compound, symmetry, case, functional, non-dissociative N2 adsorption energy with the RPBE functional [eV]
CuPt2La3, "Pnma, orthorhombic", (1 0 1) facet, RPBE, -1.52
Zr3Th2Si4, "P21/c, monoclinic", (1 1 0) facet, RPBE, -1.99